Calculated properties

## Ag1 Hf3 Mn2 (P4/mmm)
HSEsol results
density of states within about 0.2 eV of the Fermi level: 0.372 states/eV per atom

## Al4 Co1 Cr3 (P4/mmm)
PET-OMat-S (machine-learned potential) results
lowest optical phonon at the zone centre (negative if imaginary): 125.6 cm⁻¹

## Fe1 Mn2 Nb1 (P4/mmm)
SevenNet-0 (machine-learned potential) results
volume: 13 Å³/atom

## C1 Cl2 F3 I1 (Cmce), uniaxial strain ∥ [001]: +2.4%, transverse dimensions constant
rev-vdW-DF2 results
mean electron effective mass: 2.99 m_e

## In1 Pd2 Sr1 (R-3m)
r2SCAN results
formation energy: -0.7 eV/atom

## KNaPo (P4/nmm)
PBEsol results
volume: 36 Å³/atom

## ordered Ga0.25Al0.75P (Pmm2), (100) in-plane biaxial strain of +1.5%, no out-of-plane cell relaxation
GFN1-xTB (tight binding) results
energy relative to the unstrained cell: 4.571 meV/atom
mean in-plane stress, positive in tension: 2.254 GPa

## Ba1 S1 Se2 V1 (Amm2), FM state
r2SCAN results
density of states within about 0.2 eV of the Fermi level: 0.467 states/eV per atom
spin polarisation near the Fermi level: 85.06 %
largest spin moment on one atom: 1.439 μB

## Ag2 Ge3 Hg1 Yb3 (Cm)
MS-PBEl results
density of states within about 0.4 eV of the Fermi level: 0.487 states/eV per atom

## Ba2 La1 O6 Ru1 (R-3), uniaxial strain ∥ [0001]: +3%, transverse dimensions constant
PBEsol results
net magnetic moment: 0.3 μB/atom

## γ-Nb4N3, strained +6.75% in shear between [001] and [100]
r2SCAN results
density of states within about 0.2 eV of the Fermi level: 0.350 states/eV per atom
energy relative to the unstrained cell: 18.06 meV/atom
shear stress: 7.126 GPa

## Ag4Zn2SnSiO8 (P1), -2.4% biaxial strain in the (100) plane
evGW0@r²SCAN results
calculated smallest direct gap: 1.598 eV

## As3 Ga1 In2 (C2/m)
HSE06 results
calculated band gap: 0.0 eV

## Li2 Mg1 S2 Se2 Si1 (C2)
LDA results
volume: 21 Å³/atom

## hafnium germanate (I4_1/amd)
r2SCAN results
mean electron effective mass: 0.47 m_e

## Zr5S2Se4Te4 (P3m1), on the lattice of Pt5S2Se4Te4
r²SCAN+D3(BJ) results
density of states within about 0.4 eV of the Fermi level: 0.276 states/eV per atom

## Cr1 N2 Ti1 W2 (P4mm)
MACE-MPA-0 (machine-learned potential) results
elastic constant C44: 96.76 GPa
Poisson's ratio (Hill average): 0.330
longitudinal speed of sound in a polycrystal: 5.898 km/s
transverse speed of sound in a polycrystal: 2.970 km/s
elastic Debye temperature: 442.8 K

## CsPbCO3H (P-6m2), pressure: 3 GPa
LDA results
volume: 16 Å³/atom

## Ag3 As2 Na3 (R-3m), ε_[1-100] = +3.6%, uniaxial
PET-OMAD-S (machine-learned potential) results
energy relative to the unstrained cell: 2.873 meV/atom
uniaxial stress, positive in tension: 1.103 GPa

## As1 Mn1 Ru2 (P4/mmm), magnetic ordering: UUD
HISS results
density of states within about 0.4 eV of the Fermi level: 0.359 states/eV per atom
spin polarisation near the Fermi level: 17.86 %
largest spin moment on one atom: 4.112 μB

## ordered W0.6Mo0.4 (Fmmm)
r2SCAN results
lattice constant a: 3.164 Å
lattice constant b: 4.491 Å
lattice constant c: 22.34 Å
density: 15.56 g/cm³
mean distance to the nearest neighbour: 2.736 Å
shortest distance from W to its first shell of neighbours: 2.735 Å

## Al4NP2Sb (Amm2), Pm order with 62% unlike pairs
AM05 results
density of states within about 0.4 eV of the Fermi level: 0.153 states/eV per atom

## Br5 Ca4 Sb1 (C2/m), uniaxial strain ∥ [010]: +3%, transverse dimensions constant
r2SCAN results
mean electron effective mass: 0.52 m_e

## Ba2 O6 Ru1 Sr1 (Fm-3m)
revTPSS results
remark: doubtful: it includes the strain energy of another functional's geometry
formation energy: -2.1 eV/atom